Simulation summary

Rb3Al2GaBi3H3 (R3) (+2% uniaxial strain along [1-100]) was studied in HSE06 hybrid DFT (remark: doubtful: two programs disagree under PBEsol), where its d_min(H–first shell) equals 1.642 Å and its longest H–neighbour distance in the first coordination sphere equals 1.653 Å.